r²SCAN predicts that FeBSe₃ in No. 12 has a total magnetic moment per atom of 0.00 μB per atom.
r²SCAN predicts that In₃ScO₃ in No. 164 has a total magnetic moment per atom of 0.00 μB per atom.
r²SCAN predicts that Ni3In2Bi5 in C2/m has a total magnetic moment per atom of 0.00 μB per atom.
r²SCAN+rVV10 gives Ga₄AgP₃Se₂ in No. 36 a total magnetic moment per atom of 0.00 μB per atom.